DFT-PBEsol gives orthorhombic Ti-Nb-Mo compound TiNbMo2 (Imm2) ((001) plane strained biaxially by +2.4%, remaining dimensions unchanged) a density of states N(E) averaged over approximately E_F ± 0.2 eV of 0.951 states/eV per atom, a strain-induced change in total energy of 23.35 meV per atom and a direction-averaged in-plane stress σ_ip (positive for tension) of 9.802 GPa.